cubic perovskite CuLaO3 (pressure: 8 GPa) was studied in PBEsol+DMFT, where its largest lasting moment of a d shell in the paramagnet equals 0.089 μB, its largest instantaneous moment of a d shell equals 0.942 μB and its mass enhancement of the quasiparticles equals 1.290.
Within PBEsol, Sc2CoIn8 [P4/mmm] is found to have a volume of 21.0 Å³ per atom.
SnHgK2S4 [C2] was studied in r2SCAN, where its mean distance from the K site to its first shell of neighbours equals 3.378 Å.
Cd3Sn2Se2Te3 [C2/m] was studied in TASK, where its density of states within about 0.2 eV of the Fermi level equals 0.050 states/eV per atom.
Within LDA, Pb2SrN2 [P-3m1] (remark: doubtful: it includes the strain energy of another functional's geometry) is found to have an energy of formation of -0.35 eV per atom.
Within HSE06, CsLiTeBr4Cl2 [C2] (at 2 GPa) (remark: doubtful: two programs disagree under PBEsol) is found to have a hole mass (harmonic mean over directions) of 3.182 m_e.
Within MACE-MPA-0 (machine-learned potential), Au2Pd [C2/m] ([010] axis strained uniaxially by -2.4%) is found to have a volume of 17.1 Å³ per atom.
Cu2ZnGeS4 [Ama2] was studied in PBEsol+D3(BJ), where its density of states within about 0.4 eV of the Fermi level equals 0.319 states/eV per atom.